Calculated properties

DFT (r2SCAN) run on monoclinic O2Zr (space group P2_1/c, No. 14), Ge-vacancy pair (Ge_Zr–V_Zr) (remark: Ge_Zr–v_Zr(-6) may not be converged; v_Zr can rearrange into a lower defect) finished: binding energy (energy released on pairing) for Ge_Zr′′ + V_Zr′′′′ → (Ge_Zr-V_Zr)′′′′′′ = -0.65 eV
DFT (r2SCAN) run on Sn (space group Fm-3m), (100) surface, ending in Sn over Sn finished: outward displacement of the outermost Sn atoms relative to the slab centre = -0.12 angstrom
DFT (r2SCAN) run on Mo3O12Rb2Zr(110) surface (space group C2/c, No. 15), top layer O (out of RbMoO), then 2 O, RbMo (out of RbMoO) and RbO, from the bulk band edges finished: ionisation energy = 8.01 eV
DFT (r2SCAN) run on Ba2GaSn3(20-1) surface (space group Cm, No. 8), top layer Sn, then Ba and, on the other side, top layer Ga, then Ba finished: avg. surface energy γs = 0.49 J/m², directionally averaged mean tensile surface stress f = 0.7 N/m
DFT (r2SCAN) run on C14 Al2Zr(10-10) surface (space group P6_3/mmc, No. 194), top layer Zr2Al, then 2 Al finished: work function = 3.83 eV
r2SCAN+rVV10 run on AgInMg2Se4(110) surface (space group Cm, No. 8), top layer Ag, then Se, from the bulk band edges finished: E_vac − E_CBM = 4.70 eV
r2SCAN with HSE06 band edges run on Si2ON2 (space group Cmc21), Si vacancy (remark: further charges may be stable) finished: number of unpaired electrons per defect of charge +1 = 1, number of unpaired electrons per defect of charge 0 = 0.00, number of unpaired electrons per defect of charge -2 = 0.00, number of unpaired electrons per defect of charge -3 = 1, number of unpaired electrons per defect of charge -4 = 0.00
r2SCAN with HSE06 band edges run on Cd2SiAs4 (space group Pnma), Te on As's site, site 4c at 0.1 0.25 0.96, in the growth that favours it most (remark: further charges may be stable) finished: midgap formation energy = 1.11 eV
hybrid DFT (HSE06) run on Fe2(SO4)3 (space group R-3), (10-14) surface, ending in O over Fe2O3, from the bulk band edges finished: ionisation energy = 9.03 eV
r2SCAN with HSE06 band edges run on La2MoO6 (space group I4_1/acd, No. 142) (remark: only lower bounds) finished: p-type pinning energy E_pin(p) − E_VBM = 1.16 eV, depth of the n-type pinning level below EC = 0.17 eV
r2SCAN with HSE06 band edges run on CaO2Sr (space group I4_1/amd, No. 141), Co-on-Ca substitution finished: ZPL energy for electron capture by the +1 charge state = 3.02 eV, dFC (electron capture, initial charge state +1) = 1.28 eV, mean phonon energy of the q → q − 1 electron-capture transition with q = +1 = 59 meV, lower bound on the Huang–Rhys factor S for electron capture in charge state +1 = 21.7, classical nonradiative multiphonon (NMP) barrier for electron capture in charge state +1 = 0.59 eV, luminescence peak if a centre of charge +1 captures an electron radiatively = 1.74 eV
r2SCAN+rVV10 with HSE06 band edges run on CuSe3ThTl (space group Cmcm, No. 63), Mg-on-Cu substitution (remark: further charges may be stable) finished: zero-phonon line for hole capture in charge state 0 = 2.02 eV, lattice relaxation energy for hole capture by the 0 charge state = 0.34 eV, mean energy of the phonons coupled to hole capture by a centre of charge 0 = 16 meV, S (Huang–Rhys, lower bound) for h⁺ capture at q = 0 = 20.9, ΔEb (classical, nonradiative hole capture, q = 0) = 2.11 eV, emission peak energy for radiative hole capture in charge state 0 = 1.68 eV
hybrid DFT (HSE06) run on 2H-SZn, S on the Zn site finished: emission linewidth at 300 K for hole capture by the -1 charge state = 0.53 eV
DFT (r2SCAN) run on CuTi2O2(PO4)2 (space group P21/c), (10-2) surface, ending in O over O and Ti finished: outward displacement of the outermost O atoms relative to the slab centre = -0.12 angstrom
hybrid DFT (HSE06) run on cubic CaF2, S-on-F substitution (remark: further charges may be stable) finished: charge-state transition level (0/1-) referenced to the VBM = 4.83 eV, charge-state transition level (0/1-) under the CBM = 4.62 eV
r2SCAN+rVV10 with HSE06 band edges run on K2Mg2AsP (space group P4mm), Ba on K's site, site 1b at 0.5 0.5 0.28, in the growth that favours it most finished: defect formation energy at the valence band maximum (q = +1) = -1.16 eV, defect formation energy at the valence band maximum (q = 0) = 1.09 eV
DFT (r2SCAN) run on Ba6In5N(0001) surface (space group R-3c, No. 167), top layer a half layer of N, then In finished: work function = 2.67 eV
r2SCAN+rVV10 run on H6K2S6Sn (space group R-3, No. 148) finished: distance to the convex hull = 0.0 meV per atom, energy of cohesion = 3.08 eV per atom, D_calc = 2.31 g/cm³, E_form (SOC) = -0.562 eV per atom
r2SCAN with HSE06 band edges run on N2W (space group Fd-3m, No. 227), Nb-on-W substitution finished: number of unpaired electrons per defect of charge 0 = 1, number of unpaired electrons per defect of charge -1 = 0.00
r2SCAN+rVV10 with HSE06 band edges run on Ba2S4Ti (space group Pnma, No. 62), Nb-on-Ti substitution (remark: further charges may be stable) finished: charge-state transition level (1+/0) referenced to the VBM = 2.23 eV, charge-state transition level (1+/0) under the CBM = 0.73 eV
DFT (r2SCAN) run on Rh2Si2Tb(103) surface (space group I4/mmm, No. 139), top layer Rh, then Si finished: surface formation energy = 1.74 J/m²
r2SCAN+rVV10 run on Br3ISn2 (space group C2/m, No. 12) finished: monolayer EA = 3.92 eV, layer thickness d (between outermost atomic centres) = 3.90 angstrom, interlayer spacing in the crystal = 6.06 angstrom, distance of closest approach between atoms of different layers = 3.44 angstrom
r2SCAN+rVV10 run on SrSnF4 (space group P4/nmm) finished: exfoliation energy (E_exf) = 20.5 meV/Å^2, energy cost per atom of exfoliating a layer = 31 meV per atom, ionization potential (IP) of the isolated layer = 6.00 eV
r2SCAN+U run on Al0.75Fe0.25F3 (space group R-3c, No. 167), disordered solid solution finished: ⟨dNN(Fe–F)⟩ = 1.92 angstrom, ⟨dNN(Al–F)⟩ = 1.81 angstrom
DFT (r2SCAN) run on As2CuYZn(10-13) surface (space group P3m1, No. 156), top layer ZnAs, then Y and, on the other side, top layer CuAs, then Y finished: avg. surface energy γs = 0.69 J/m², directionally averaged mean tensile surface stress f = 0.1 N/m
r2SCAN+rVV10 run on Br5KTc (space group P-1, No. 2) finished: nearest-neighbour bond length d(Tc–Br) = 2.48 angstrom, nearest-neighbour bond length d(K–Br) = 3.39 angstrom
PBE0 run on o-HfO2 (space group Pca2_1, No. 29), Mg-Zr pair (Mg_Hf–Zr_Hf) (remark: the host may rearrange around Mg_Hf–Zr_Hf(+1)) finished: charge-state transition level (1+/0) referenced to the VBM = 1.09 eV
r2SCAN+rVV10 with HSE06 band edges run on CuGaLa2Se5 (space group Cmc2_1, No. 36), Ga monovacancy, at the defect's most favorable μ limit (remark: further charges may be stable) finished: midgap formation energy = 1.78 eV
r2SCAN+rVV10 with HSE06 band edges run on 3R-Se2W, Ni-on-W substitution, at the defect's most favorable μ limit finished: defect formation energy at the valence band maximum (q = -4) = 7.72 eV
r2SCAN with HSE06 band edges run on BNa2O3Rb (space group Pmmn, No. 59), O interstitial, at the defect's most favorable μ limit (remark: further charges may be stable) finished: defect formation energy at the valence band maximum (q = 0) = 2.32 eV, defect formation energy at the valence band maximum (q = -1) = 4.62 eV, defect formation energy at the valence band maximum (q = -2) = 7.95 eV
r2SCAN+rVV10 run on F3OV (space group Cmc2_1, No. 36) finished: exfoliation energy (E_exf) = 19.3 meV/Å^2, energy cost per atom of exfoliating a layer = 59 meV per atom, ionization potential (IP) of the isolated layer = 10.39 eV, monolayer EA = 7.00 eV
DFT (r2SCAN) run on P4PdSi3(102) surface (space group I-42m, No. 121), top layer P4PdSi3, then P4PdSi3, from the bulk band edges finished: ionisation energy = 5.40 eV